[r2SCAN+rVV10] I4/mmm VNi3(101) on F-43m CdSe(110): shortest interfacial contact distance = 2.46 Å, dipole potential step across the interface = 0.347 eV
[r2SCAN+rVV10] NbAs (101)/SiC (110) [F-43m] interface: shortest interfacial contact distance = 1.98 Å, dipole potential step across the interface = -0.545 eV
[r2SCAN+rVV10] Pnnm CuSe2(010) on Pnma Rb2ZnCl4(010): shortest interfacial contact distance = 2.51 Å, dipole potential step across the interface = 0.199 eV
[r2SCAN+rVV10] Ag (111)/SeO2 (100) interface: shortest interfacial contact distance = 2.46 Å, dipole potential step across the interface = -0.303 eV
[r2SCAN+rVV10] Fm-3m Th(111) on R-3m GeSb2Te4(0001): shortest interfacial contact distance = 3.10 Å, dipole potential step across the interface = -0.593 eV
[r2SCAN+rVV10] Er (10-10)/AlN (11-20) interface, lattice match 4: shortest interfacial contact distance = 2.28 Å, dipole potential step across the interface = 0.0429 eV
[r2SCAN+rVV10] Ta3Al2C (100)/Hf2N2S (01-11) interface: shortest interfacial contact distance = 1.97 Å, dipole potential step across the interface = 0.0331 eV
[r2SCAN+rVV10] TaN (11-20) [P-6m2]/ScAl3N4 (010) [wurtzite (11-20)] interface: shortest interfacial contact distance = 1.94 Å, dipole potential step across the interface = 1.46 eV
[r2SCAN+rVV10] Au (111)/Rb2SnCl6 (111) interface, lattice match 2: shortest interfacial contact distance = 3.26 Å, dipole potential step across the interface = 0.685 eV
[r2SCAN+rVV10] P63mc MoN(11-20) on P3221 SiO2(10-10): shortest interfacial contact distance = 1.72 Å
[r2SCAN+rVV10] Fm-3m VN(100) on Ia-3 Lu2O3(110): shortest interfacial contact distance = 2.06 Å, dipole potential step across the interface = 1.04 eV
[r2SCAN+rVV10] Zr3Ge (110)/MoO3 (100) interface: shortest interfacial contact distance = 2.07 Å, dipole potential step across the interface = -2.64 eV
[r2SCAN+rVV10] Sn (100)/ZnTe (110) interface: shortest interfacial contact distance = 2.75 Å, dipole potential step across the interface = -0.475 eV
[r2SCAN+rVV10] LuS (100)/YScO3 (100) interface: shortest interfacial contact distance = 2.13 Å, dipole potential step across the interface = -0.174 eV
[r2SCAN+rVV10] BaS (100)/trigonal SiO2 (10-11) interface, lattice match 2: shortest interfacial contact distance = 2.10 Å
[r2SCAN+rVV10] CuAl2 (110)/BaAgSb (11-20) interface, lattice match 3: shortest interfacial contact distance = 2.55 Å, dipole potential step across the interface = 1.03 eV